Computed values

Compound, Case, Theory, Remark, Gas-phase electronic part of the Gibbs energy barrier at 25 °C [kJ/mol], Continuum solvation part of the Gibbs energy barrier at 25 °C [kJ/mol], Zero-point part of the Gibbs energy barrier at 25 °C [kJ/mol], Thermal enthalpy part of the Gibbs energy barrier at 25 °C [kJ/mol], Entropic (-TΔS) part of the Gibbs energy barrier at 25 °C [kJ/mol]
"aqueous GeH(OH)2-SiH3 + HF reaction (Ge–Si cleavage, SiGe cluster model)", "3 further explicit waters, etchant at 1 mol/L, associative path", ωB97M-V/SMD//B3LYP-D4, this method missed its lab check; ωB97M-V's barriers for Ge and SiGe are far above those from measured etch rates, 121.9, -17.6, 3.4, -0.5, 49.8